First-principles data

| Formula | Space group | Theory | Directionally averaged hole effective mass (harmonic mean) [m_e] |
|---|---|---|---|
| Mg2Cd2SeTe3 | Amm2 | PBEsol+D3(BJ) | 0.280 |
| Rb2KAt3 | No. 164 | BEEF-vdW | 1.013 |